Computed values

compound; space group; system; method; remark; result
HfZrGe2; P4/mmm; -; PET-OMAD-S (machine-learned potential); without LO-TO splitting; highest zone-center phonon frequency 252 cm-1
cubic PdAuY2; Fm-3m; -; PET-MAD-S 1.6 (machine-learned potential); -; bulk modulus 82 GPa
rhombohedral CdHg3Se2Te2; R3m; -; r²SCAN; without LO-TO splitting; highest zone-center phonon frequency 165 cm-1
tetragonal Ga4As2BiP; I-4; (110) in-plane biaxial strain of -0.8%; r²SCAN; -; "lattice constant a 5.766 Å; lattice constant c 11.45 Å; density 5.833 g/cm³; mean distance to the nearest neighbour 2.444 Å; shortest distance from Ga to its first shell of neighbours 2.392 Å; longest distance from Ga to its first shell of neighbours 2.659 Å"
MgZnSe2; R-3m; -2.4% biaxial strain in the (10-10) plane; r²SCAN; -; "lattice constant c 18.23 Å; density 5.389 g/cm³; mean distance to the nearest neighbour 2.622 Å; shortest distance from Zn to its first shell of neighbours 2.598 Å; longest distance from Zn to its first shell of neighbours 2.753 Å; strain normal to the (10-10) plane 2.021 %"
rhombohedral AlPt3Sc2; R-3m; -; HSE12s+SOC; -; density of states within about 0.2 eV of the Fermi level 0.384 states/eV per atom
orthorhombic BeCaBaSb2; Cmc21; (100) in-plane biaxial strain of -1.6%; HSE; -; computed smallest direct gap 0.693 eV
trigonal GaHgSTe; P-3m1; -; rVV10; -; density of states within about 0.2 eV of the Fermi level 0.254 states/eV per atom